DFT results

formula, symmetry, system, method, remark, result
Si, Fd-3m, "Fe on Si's site at the 90° Shockley partial, Burgers vector 1/6⟨112⟩, line along ⟨110⟩, glide plane (111), core structure: glide set, with the double-period reconstruction, one defect per 15.4 Å of line", DFT (r2SCAN), not checked against measurements, core-site defect level (0/-1) above bulk Ev 0.37 eV; bulk defect level (+1/0) above Ev 0.07 eV; bulk defect level (0/-1) above Ev 0.34 eV
silicon carbide (SiC), "P6_3mc, no. 186", "Al_Si at the Si core of the basal-plane 30° Shockley partial dislocation, 4H polytype, Burgers vector 1/3⟨1-100⟩, line along ⟨11-20⟩, glide plane (0001), core structure: glide set, with its core atoms paired along the line, one defect per 12.3 Å of line", DFT (r2SCAN), not checked against measurements, core-site defect level (+1/-1) above bulk Ev 0.97 eV